compound  symmetry  system  method  remark  electron effective mass m* [m_e]
Al4P3As  Amm2, No. 38  +2.4% strain applied along the [010] axis  LDA  doubtful  0.33
As4SSe5  -  2D form  PBE  -  0.11
ZrSn3S4Se4  P3m1, No. 156  (0001) in-plane biaxial strain of +2.4%  LAK  -  0.58
YAlO3  R3m  -  vdW-DF  -  0.33